First-principles data

At the r2SCAN level, MgAl2SiAs4 [I-4] shows a density ρ of 3.64 g/cm³, a formation energy with respect to competing phases of 34 meV atom⁻¹ and a cohesive energy per atom of 3.62 eV per atom.
At the r2SCAN level, SmRhIn [P-62m] shows a density ρ of 9.33 g/cm³, a formation energy with respect to competing phases of 6 meV atom⁻¹ and a Fermi-level density of states of 0.66 per eV per atom.
According to revTPSS, Co20Os2ZnB6 [Fm-3m] has a density ρ of 10.19 g/cm³ and a Fermi-level density of states of 0.68 per eV per atom.
At the r2SCAN level, LuInO3 [R-3] shows a density ρ of 8.51 g/cm³, a formation energy with respect to competing phases of 45 meV atom⁻¹ and a cohesive energy per atom of 5.86 eV per atom. Experimentally, LuInO3 (P63cm) has a density of 8.3 g/cm³.
At the rev-vdW-DF2 level, 1T-NbS2 [P-3m1] shows a density ρ of 4.57 g/cm³, a formation energy with respect to competing phases of 35 meV atom⁻¹ and a Fermi-level density of states of 0.59 per eV per atom. When NbS2 (phase not stated) is measured, the density is 4.4 g/cm³.
According to rev-vdW-DF2, GeSe [Cmcm] has a density ρ of 5.55 g/cm³ and a formation energy with respect to competing phases of 11 meV atom⁻¹. As measured, GeSe (orthorhombic, Pnma) has a density of 5.6 g/cm³ (298 K).
According to r2SCAN, BaN2 [Pbcn] has a density ρ of 4.58 g/cm³, a formation energy with respect to competing phases of 109 meV atom⁻¹, a cohesive energy per atom of 4.44 eV per atom and a Fermi-level density of states of 0.22 per eV per atom.
According to r2SCAN, V2H [C2/m] has a density ρ of 5.96 g/cm³, a formation energy with respect to competing phases of 9 meV atom⁻¹ and a Fermi-level density of states of 0.72 per eV per atom.
At the r2SCAN+U level, MgVO2 [Fd-3m] shows a density ρ of 4.60 g/cm³.
At the r2SCAN level, K4BaZn6P6 [P312] shows a density ρ of 3.37 g/cm³, a formation energy with respect to competing phases of 61 meV atom⁻¹ and a cohesive energy per atom of 2.64 eV per atom.
At the r2SCAN level, double perovskite Ca3WO6 shows a density ρ of 5.18 g/cm³ and a cohesive energy per atom of 6.19 eV per atom.
At the r2SCAN+rVV10 level, Tb2CoGeO6 [P21/c] shows a density ρ of 8.22 g/cm³ and a formation energy with respect to competing phases of -1 meV atom⁻¹.